Simulation summary

Within HSE06, an arsenic substitutional next to a sulfur substitutional (As_{Si}–S_{Si}) in Si-I (ground-state configuration in each charge state) is found to have a transition level ε(+1/0) measured from the VBM of 1.05 eV, a pressure coefficient of the (+1/0) transition level relative to the valence band maximum of -9 meV/GPa and a d[EC − ε(+1/0)]/dP of -9 meV/GPa.
Within r²SCAN, cobalt substituting for titanium (Co_{Ti}) in tetragonal O3SrTi (N↑ − N↓ equivalent to 1 μB at q = 0 and 2 μB at q = -1, higher-lying local minimum at q = -1) (remark: the spin is unsure; a lower electronic state was found; depends on the cell's size; may include a distortion of the host itself; this method missed its lab check) is found to have an acceptor ionization energy (0/-1) of 1.17 eV and a transition level ε(0/-1) measured down from the CBM of 1.14 eV.
A boron interstitial defect (B_{i}) in ordered Mg0.5Zn0.5Se (space group P-4m2) (chemically ordered alloy) was studied in HSE06 (remark: a lower state may be missing; a charge may not be stable; the host's gap may be too narrow; this method missed its lab check), where its transition level ε(+1/0) measured from the VBM equals 2.33 eV, its donor ionization energy (+1/0) equals 0.61 eV, its acceptor ionization energy (0/-1) equals 2.43 eV and its transition level ε(0/-1) measured down from the CBM equals 0.52 eV.
Magnesium substituting for indium next to nitrogen substituting for oxygen (Mg_{In}–N_{O}) in bixbyite In2O3 (space group Ia-3) (ground-state configuration in each charge state) was studied in HSE06 (remark: not checked against measurements), where its transition level ε(+2/+1) measured from the VBM equals 1.93 eV, its pressure coefficient of the (+2/+1) transition level relative to the valence band maximum equals -29 meV/GPa and its d[EC − ε(+2/+1)]/dP equals 66 meV/GPa.
niobium interstitial in hydrogenated SiCN glass, 39 at.% hydrogen (lowest-energy site per supercell, averaged over supercells) was studied in r²SCAN (remark: not checked against measurements; the glass is a bond-switching model), where its transition level ε(+2/+1) measured from the VBM equals 0.63 eV and its transition level ε(+1/0) measured from the VBM equals 1.40 eV.
Within HSE06, a titanium interstitial defect (Ti_{i}) in alpha-Al2O3 (space group R-3c) (remark: a lower state may be missing; less sure for a partly filled d or f shell; the host's gap may be too narrow; this method missed its lab check) is found to have a transition level ε(0/-2) measured from the VBM of 7.79 eV and a transition level ε(0/-2) measured down from the CBM of 0.33 eV.
Germanium substituting for boron (Ge_{B}) in cubic AsB (ground-state configuration in each charge state) was studied in r²SCAN (remark: one charge would lose its carrier to a band; not checked against measurements), where its transition level ε(+1/0) measured from the VBM equals 1.43 eV, its pressure coefficient of the (+1/0) transition level relative to the valence band maximum equals -4 meV/GPa and its d[EC − ε(+1/0)]/dP equals -3 meV/GPa.
Nitrogen substituting for carbon next to oxygen substituting for carbon (N_{C}–O_{C}) in 4H-CSi (space group P63mc) (C h site and C k site, spin polarization 0 μB at q=+1, 1 μB at q=0, metastable atomic arrangement at q=+1) was studied in HISS (remark: one charge is never the lowest (negative U); this method missed its lab check), where its transition level ε(+1/0) measured from the VBM equals 3.25 eV and its donor ionization energy (+1/0) equals 0.43 eV.